Computed values

According to PBEsol ΔSCF on r2SCAN+rVV10 geometries, a surface Al atom (bonded to 6 Ru and 4 Al, and to Cl of the adsorbate; level with the adsorbate-free surface's top heavy atom) beside reacted AlMeCl2 (split into CH3AlCl (on Ru) and Cl (on Al and Ru)) on bare RuAl(110) (coverage 1.00 per nm²) (remark: its lab check passed, but had no case like this; its calibration, in a metal, may not carry over; other products may be lower) has an Al 2p3/2 BE (vs. E_F, one-point calibration to experiment) of 72.46 eV.
According to r2SCAN ΔSCF on r2SCAN+rVV10 geometries, a surface Al atom (bonded to 3 O, and to Se of the adsorbate; 0.6 Å above the adsorbate-free surface's top heavy atom) beside reacted H2Se (split into HSe (on Al) and H (on O)) on bare α-Al2O3(0001) (coverage 0.73 per nm²) (remark: its lab check passed, but had no case like this; its calibration, in a metal, may not carry over; other products may be lower) has an Al 2p3/2 BE (vs. E_vac of the adsorbate-free surface, one-point calibration to experiment) of 78.37 eV.
According to PBEsol ΔSCF on r2SCAN+rVV10 geometries, a surface Al atom (bonded to 6 Ni and 4 Al, and to Cl of the adsorbate; 0.1 Å above the adsorbate-free surface's top heavy atom) beside intact adsorbed MoOCl4 on bare NiAl(110) surface (adsorption density 1.08 nm⁻²) (remark: its lab check passed, but had no case like this; may be in another magnetic state; its calibration, in a metal, may not carry over; at best metastable, as a reacted form is lower) has an Al 2p3/2 BE (vs. E_F, one-point calibration to experiment) of 72.83 eV.
At the PBEsol ΔSCF on r2SCAN+rVV10 geometries level, a surface Al atom (bonded to 3 N, and to O of the adsorbate; 0.1 Å above the adsorbate-free surface's top heavy atom) beside intact adsorbed acetylacetone (enol) on bare AlN(10-10) surface (adsorption density 1.08 nm⁻²) (remark: its lab check passed, but had no case like this; its calibration, in a metal, may not carry over; at best metastable, as a reacted form is lower) shows an Al 2p3/2 BE (vs. E_vac of the adsorbate-free surface, one-point calibration to experiment) of 78.33 eV.